DFT results

CH3CH(CH3)OH adsorbed on Rh(111) precovered with 2.5 Me-amd per nm², 1.57 nm² cell, Me-amd: N,N'-dimethylacetamidinate
functional: rev-vdW-DF2
remark: this method missed its lab check on clean surfaces; the clean surface's cell may differ in width; it binds differently on the clean surface
ΔΔE_ads vs. clean surface (positive = weaker binding): -0.01 eV

Ru(C6H6)(chd) adsorbed on Ru(10-15) precovered with 5.9 CO per nm², 1.69 nm² cell, chd: 1,3-cyclohexadiene
functional: rev-vdW-DF2
remark: this method missed its lab check on clean surfaces; an adsorbate's ring lies on the surface, and has nearly left its metal; an adsorbed state may be short-lived
ΔΔE_ads vs. clean surface (positive = weaker binding): 0.14 eV